crystal  case  theory  remark  O 1s binding energy shift without final-state effects, relative to the O average in the defect-free film [eV]  defect-induced initial-state shift in the O 1s binding energy of the same atom [eV]
amorphous ternary oxide containing gallium and zinc in a mole ratio of 2 to 1  O atom (bonded to 1 Ga and 2 Zn; 2.54 Å from the defect) at an O vacancy holding one H (charge -1; as H on metal; the missing O was bonded to 3 Ga; nearest metals Ga at 1.6 Å, Ga at 1.7 Å, Ga at 2.2 Å, Zn at 3.3 Å and Ga at 3.5 Å)  r2SCAN  not checked against measurements; a learned potential made the glass; metals trap two of the electrons; without the cell's charged background, about 0.2 eV higher per unit of positive charge; with the core hole its sign may differ  -0.44  -0.01